## HfRu3C (Pm-3m), neutral missing Ru atom (VRu), 40-atom cell
GGA-PBEsol results
mean density of states in a window of roughly ±0.4 eV centred on EF: 0.363 states/eV per atom

## K2NaGaI4 (P2/m), Se-for-I substitution (SeI) (next to 2 Ga, 3 K and 1 Na), 12.5% Se
ωB97X results
calculated HOMO-LUMO energy gap ΔEHL: 4.838 eV
total magnetic moment per cell: 1 Bohr magnetons
largest local spin magnetic moment μ_spin: 0.312 Bohr magnetons